{"formula": "Ir-Pd-Zn compound Ir2PdZn3", "sg": "Cmmm", "xc": "optB86b-vdW", "N(E) within ~0.2 eV of EF [states/eV per atom]": 0.449}
{"formula": "Al4NP2As", "sg": "Pmm2", "case": "-1% uniaxial strain along [001]", "xc": "r²SCAN+D3(BJ)-ATM", "calculated minimum vertical band gap [eV]": 1.289}
{"formula": "Mg-Y-Lu-In compound Mg2YLu2In", "sg": "P3m1", "xc": "r²SCAN+D3(BJ)-ATM", "N(E) within ~0.4 eV of EF [states/eV per atom]": 0.691, "energy of mixing ΔE_mix (reference states: Mg2Y3In and Mg2Lu3In, both in space group P-3m1) [meV per atom]": -1.398}
{"formula": "GePTe3", "sg": "R-3", "case": "-1.5% biaxial strain in the (0001) plane", "xc": "rVV10", "softest optical mode frequency at q = 0 (negative if unstable) [1/cm]": 33.47}
{"formula": "magnesium lanthanum tantalum oxide Mg2LaTaO6", "sg": "P2_1/c", "xc": "PBEsol", "bulk modulus [GPa]": 151}
{"formula": "Ti-Co-Rh compound Ti3CoRh2", "sg": "P4/mmm", "xc": "PET-OMat-S (machine-learned potential)", "Voigt–Reuss–Hill shear modulus [GPa]": 53.89, "VRH Young's modulus [GPa]": 146.6, "elastic stiffness constant C11 [GPa]": 254.8, "elastic stiffness constant C12 [GPa]": 116.5, "elastic stiffness constant C13 [GPa]": 147.2, "elastic stiffness constant C33 [GPa]": 235.5}
{"formula": "Zr-Au-Pb compound ZrAuPb", "sg": "P-6m2", "xc": "HSE06", "Voigt–Reuss–Hill shear modulus [GPa]": 36.81, "VRH Young's modulus [GPa]": 98.93, "elastic stiffness constant C11 [GPa]": 170.7, "elastic stiffness constant C12 [GPa]": 111.1, "elastic stiffness constant C13 [GPa]": 67.01, "elastic stiffness constant C33 [GPa]": 138.1}
{"formula": "NaCl-type indium monoselenide", "case": "under uniaxial strain of +2% in the [001] direction", "xc": "HSE06", "softest optical mode frequency at q = 0 (negative if unstable) [1/cm]": 54.88}